DFT results

According to r²SCAN ΔSCF on r²SCAN+rVV10 geometries, a surface Ni atom (bonded to 5 Si, and to Cl of the adsorbate; level with the adsorbate-free surface's top heavy atom) beside reacted MoCl5 (split into Cl4Mo (on Ni and Si) and Cl (on Si)) on clean NiSi(010) surface (indexed in Pnma with b as the shortest axis) (surface concentration Γ = 0.89 nm⁻²) (remark: its lab check passed, but had no case like this; the thin slab distorts; the surface is metastable, as it has a lower form; other products may be lower) has a nickel 2p3/2 core-electron binding energy shift (ΔCEBE) from the same level in the substrate of -1.22 eV, an initial-state component of the Ni 2p3/2 binding energy shift with respect to the substrate line of -0.92 eV and a Ni 2p3/2 XPS shift due to final-state effects, measured from the substrate's own peak of -0.30 eV.
At the r²SCAN ΔSCF on r²SCAN+rVV10 geometries level, a surface Ni atom (bonded to 12 Ni; 1.7 Å below the surface's top heavy atom; one of 16 alike) of clean Ni(100) (remark: about the mean of a spin-split line) shows a nickel 2p3/2 core-electron binding energy shift (ΔCEBE) from the same level in the substrate of -0.02 eV, an initial-state component of the Ni 2p3/2 binding energy shift with respect to the substrate line of 0.00 eV and a Ni 2p3/2 XPS shift due to final-state effects, measured from the substrate's own peak of -0.02 eV.
According to r²SCAN ΔSCF on r²SCAN+rVV10 geometries, a Ni atom (bonded to 4 C, and to Al and 2 Ru of the surface) of intact adsorbed NiCp2 on bare RuAl(110) (coverage 1.00 per nm²) (remark: not checked against measurements; partly dissociated, with a bond stretched by over 18%; less sure for a transition metal in a compound) has a Ni 2p3/2 BE shift from Ni with 4 bonded C neighbors in Ni(CO)4 vapor (WF of the adsorbate-free surface added) of -4.64 eV, an initial-state contribution to ΔCEBE(Ni 2p3/2) w.r.t. Ni bonded to 4 C in an isolated Ni(CO)4 molecule, with the work function φ of the adsorbate-free slab added of -2.02 eV and a Ni 2p3/2 binding-energy shift due to final-state effects, relative to nickel bonded to 4 carbon atoms in gaseous Ni(CO)4, after adding the work function of the surface without adsorbates of -2.62 eV.